Computed values

1. Cl2 adsorbed on β-Si3N4(0001) with 6.0 F and 6.0 NH per nm², coverage 0.67 per nm², intact: HSE06-D3//r2SCAN+rVV10 (remark: not checked against measurements) adsorption energy (negative if bound) -0.34 eV
2. SiCl4 on defective single-layer MoS2 (unsupported), with 1 in 16 S sites of the top S layer vacant, 0.72 intact molecules per nm²: ωB97M-V//r2SCAN+rVV10 (remark: not checked against measurements) adsorption energy (negative if bound) -0.54 eV
3. CH3 adsorbed at the fluorinated (-111) face of monoclinic HfO2, 18.3 F per square nanometre, 0.76 intact molecules per nm²: rev-vdW-DF2//r2SCAN+rVV10 (remark: not checked against measurements; the surface is metastable, as it has a lower form) adsorption energy (negative if bound) -0.26 eV
4. Mo(PhEt)2 adsorbed on Mo(110) precovered with 4.6 O per nm², 1.75 nm² cell, PhEt: ethylbenzene: optB88-vdW//rev-vdW-DF2 (remark: the same calculation in rev-vdW-DF2 missed its lab check on clean surfaces) adsorption energy E_ads (negative = bound) -1.84 eV, adsorption energy relative to that on the clean surface (positive = destabilized) 0.27 eV